Simulation summary

Y4IrSi7 (Cmmm, no. 65), close pair by OFR2 (remark: doubtful: it includes the strain energy of another functional's geometry) => pair interaction energy (negative = attractive) 2.889 eV
NaSc7C6 (P1, no. 1), middle pair by HSE06 (remark: doubtful: it includes the strain energy of another functional's geometry) => pair interaction energy (negative = attractive) -0.204 eV
Ga3B15P16O2 (P3), far pair by PBEsol (remark: doubtful: the cells may differ in a second way, such as a distortion that only some of them made, so their differences needn't come from the stated change) => pair interaction energy (negative = attractive) -0.978 eV
La6Pd9Au3Si2Sb10 (P1, no. 1), middle pair by PBEsol (remark: doubtful: the reference from which the result counts may be unsound) => pair interaction energy (negative = attractive) -0.191 eV
Y6Sc6ON11 (P1), far pair by PBEsol (remark: doubtful: the reference from which the result counts may be unsound) => pair interaction energy (negative = attractive) 0.153 eV
Ga8RhSe7 (C2/m, no. 12), close pair by r²SCAN (remark: doubtful: it includes the strain energy of another functional's geometry) => pair interaction energy (negative = attractive) -1.347 eV
Mg8PSe7 (Cm, no. 8), far pair by r²SCAN+D3(BJ) (remark: doubtful: it includes the strain energy of another functional's geometry) => pair interaction energy (negative = attractive) -0.035 eV
Ag11AuSn4 (Pmmm, no. 47), middle pair by SevenNet-0 (machine-learned potential) => pair interaction energy (negative = attractive) -0.050 eV
Hf11WO3 (P-1, no. 2), middle pair by r²SCAN (remark: doubtful: it includes the strain energy of another functional's geometry) => pair interaction energy (negative = attractive) -0.240 eV
Sn3Bi12S19Cl2 (Cm, no. 8), close pair by rVV10 (remark: doubtful) => pair interaction energy (negative = attractive) 0.151 eV
Mg2Zn4S5N (Cm, no. 8), middle pair by PET-MAD-S 1.6 (machine-learned potential) => pair interaction energy (negative = attractive) 0.197 eV
Ag8PdZnAl2 (Cm, no. 8), close pair by SCAN+rVV10 (remark: doubtful: it includes the strain energy of another functional's geometry) => pair interaction energy (negative = attractive) -0.035 eV
Mg2Ac4Ni2O11N (P4/mmm), middle pair by r²SCAN+rVV10 (remark: doubtful: it includes the strain energy of another functional's geometry) => pair interaction energy (negative = attractive) 0.021 eV
Ag10FeCu5 (Cm), close pair by LDA (remark: doubtful: it includes the strain energy of another functional's geometry) => pair interaction energy (negative = attractive) -0.632 eV
Cd9Hg6Te2Se13 (Cm), far pair by r²SCAN+SOC (remark: doubtful: it includes the strain energy of another functional's geometry) => pair interaction energy (negative = attractive) -0.161 eV
Cd4GaP7 (P1, no. 1), close pair by r²SCAN (remark: doubtful) => pair interaction energy (negative = attractive) -0.006 eV
Pd8PtTe6 (P1, no. 1), far pair by optB86b-vdW (remark: doubtful: it includes the strain energy of another functional's geometry) => pair interaction energy (negative = attractive) 0.088 eV
Mn4LiCo7Si4 (Fd-3m, no. 227), far pair by PBEsol (remark: doubtful) => pair interaction energy (negative = attractive) -0.008 eV
In8P2SnAs5 (P2), far pair by r²SCAN (remark: doubtful: the reference from which the result counts may be unsound) => pair interaction energy (negative = attractive) 0.075 eV
AlGe9Si2 (P1), close pair by mBEEF (remark: doubtful: it includes the strain energy of another functional's geometry) => pair interaction energy (negative = attractive) 0.179 eV
Mg4Al7Ge (C2, no. 5), close pair by PET-OMat-S (machine-learned potential) => pair interaction energy (negative = attractive) 0.008 eV
Y7Sc7Te2Se12 (P1, no. 1), close pair by optB88-vdW (remark: doubtful: it includes the strain energy of another functional's geometry) => pair interaction energy (negative = attractive) -0.025 eV
Mg3Pb12Te2S10Se3 (Cm, no. 8), close pair by r²SCAN => pair interaction energy (negative = attractive) -0.081 eV
W3AgRh8 (P-1, no. 2), middle pair by HSE06 (remark: doubtful: it includes the strain energy of another functional's geometry) => pair interaction energy (negative = attractive) -0.120 eV
Cu5SbAs2Se8 (P1), far pair by optPBE-vdW (remark: doubtful: it includes the strain energy of another functional's geometry) => pair interaction energy (negative = attractive) -0.502 eV
Mg3Zn18S9P2Te10 (P1, no. 1), middle pair by PBEsol (remark: doubtful: the k-mesh, or the interpolation on it, may be too coarse) => pair interaction energy (negative = attractive) 0.053 eV
Mg2Zn5FeSe4Te4 (P3m1, no. 156), far pair by PBEsol (remark: doubtful: the cells may differ in a second way, such as a distortion that only some of them made, so their differences needn't come from the stated change) => pair interaction energy (negative = attractive) -0.041 eV
Li17CoO18 (Cm, no. 8), close pair by MACE-MPA-0 (machine-learned potential) (remark: doubtful: the cells may differ in a second way, such as a distortion that only some of them made, so their differences needn't come from the stated change) => pair interaction energy (negative = attractive) -2.004 eV
La6Cu3Zn10In2Ga9 (P1, no. 1), middle pair by optPBE-vdW (remark: doubtful: it includes the strain energy of another functional's geometry) => pair interaction energy (negative = attractive) 0.144 eV
Na8SbSe7 (Cm, no. 8), far pair by r²SCAN => pair interaction energy (negative = attractive) -0.374 eV
Na7PbLi8S8 (Cm), middle pair by r²SCAN+rVV10 => pair interaction energy (negative = attractive) -0.763 eV
Ga7AlSiAs7 (P1, no. 1), close pair by HSE06 (remark: doubtful: it includes the strain energy of another functional's geometry) => pair interaction energy (negative = attractive) -0.086 eV